HSE06 with spin–orbit coupling run on C4H12N12Na2O6 (C2/m), p-type conduction finished: max. power factor/τ (T = 300 K) = 9.7 ×10¹⁰ W/(m K² s), max. power factor/τ (T = 600 K) = 8.9 ×10¹⁰ W/(m K² s), max. power factor/τ (T = 900 K) = 8.2 ×10¹⁰ W/(m K² s)
r2SCAN with spin–orbit coupling run on CaTe2O5 (P21/c), p-type conduction (remark: The holes are so heavy that they may hop rather than move in bands, which the calculation assumes) finished: max. power factor/τ (T = 300 K) = 6.3 ×10¹⁰ W/(m K² s), max. power factor/τ (T = 600 K) = 7.7 ×10¹⁰ W/(m K² s), max. power factor/τ (T = 900 K) = 8.4 ×10¹⁰ W/(m K² s)
r2SCAN with spin–orbit coupling run on MoLiRbO4 (Cc), p-type conduction (remark: The holes are so heavy that they may hop rather than move in bands, which the calculation assumes) finished: max. power factor/τ (T = 300 K) = 8.1 ×10¹⁰ W/(m K² s), max. power factor/τ (T = 600 K) = 8.4 ×10¹⁰ W/(m K² s), max. power factor/τ (T = 900 K) = 8.0 ×10¹⁰ W/(m K² s)
HSE06 with spin–orbit coupling run on TiZr3Pb4O12 (Cm), CB electrons finished: maximum power factor divided by relaxation time at 600 K with a Seebeck coefficient magnitude of at least 100 μV/K = 19 ×10¹⁰ W/(m K² s)
r2SCAN with spin–orbit coupling run on W3Se2S4 (P3m1), CB electrons (remark: The undoped crystal's own electrons and holes change the coefficient by 10 μV/K or more up to 10¹⁸ per cm³ at 900 K, and the second set's often at heavier doping and lower temperature too. Those values hang on the gap, and on giving electrons and holes the same relaxation time. r2SCAN usually makes a gap too narrow. HSE06 gives these bands a gap of 1.06 eV) finished: maximum power factor divided by relaxation time at room temperature with a Seebeck coefficient magnitude of at least 100 μV/K = 11 ×10¹⁰ W/(m K² s)
HSE06 with spin–orbit coupling run on Li4O3H3Br (P21/m), p-type conduction (remark: The holes are so heavy that they may hop rather than move in bands, which the calculation assumes) finished: max. power factor/τ (T = 300 K) = 6.0 ×10¹⁰ W/(m K² s), max. power factor/τ (T = 600 K) = 7.7 ×10¹⁰ W/(m K² s), max. power factor/τ (T = 900 K) = 7.8 ×10¹⁰ W/(m K² s)
r2SCAN with spin–orbit coupling run on Nb(S2)(P2S6) (Cmce), electrons finished: max. power factor/τ (T = 300 K) = 5.1 ×10¹⁰ W/(m K² s), max. power factor/τ (T = 600 K) = 7.8 ×10¹⁰ W/(m K² s), max. power factor/τ (T = 900 K) = 9.2 ×10¹⁰ W/(m K² s)
r2SCAN with spin–orbit coupling run on MgBaS2 (Pmmn), CB electrons finished: maximum power factor divided by relaxation time at 600 K with a Seebeck coefficient magnitude of at least 100 μV/K = 9.1 ×10¹⁰ W/(m K² s)